Computed values

HSE06 (relaxed in HSE06) predicts that O interstitial defect in amorphous InGaZnO4 (at a site where it rests at charge 0 as a peroxide ion, with O bonded to Ga at 1.86 Å, and O bonded to Zn at 2.01 Å, In at 2.15 Å) (remark: a learned potential made the glass; not checked against measurements, and a related check on crystals missed; the RPA puts such levels lower in energy; one site in one model; includes a lasting rearrangement of the glass) has a transition level below conduction band (0/-2) of 1.16 eV.
HISS predicts that interstitial H in amorphous In2O3 (in cells of 150 atoms) (S2 (150-atom structural model)) (remark: a learned potential made the glass; not checked against measurements) has a transition level below conduction band (+1/-1, between each charge's most stable site, counting only the hydride at -1) of -1.13 eV and a transition level below conduction band (+1/-1, between each charge's most stable site) of -1.05 eV.
HISS gives nitrogen substituting for oxygen in amorphous indium gallium zinc oxide (In:Ga:Zn = 2:3:1) (fourfold O site in the pristine host, with Ga at 1.98 Å and In at 2.14, 2.20 and 2.28 Å) (remark: a learned potential made the glass; not checked against measurements, and a related check on crystals missed; one site in one model) a transition level below conduction band (+1/-1) of 0.87 eV and a transition level above valence band (+1/-1) of 2.55 eV.